Computed values

HSE06 predicts that MnCoFe2Ni2 (space group P2/m) (lattice parameters set to MnCoPt2Ni2 values) has a calculated bandgap energy of 0.0 eV. HSE06 gives PbBiAsO5 (space group P-1) a calculated bandgap energy of 4.3 eV. B1WC gives ordered Sr0.8Ca0.2Te (space group R-3m) a calculated bandgap energy of 2.5 eV. PBEsol+DMFT gives Na2NiS2 (space group Ibam) (remark: not the ground state) a calculated bandgap energy of 0.0 eV.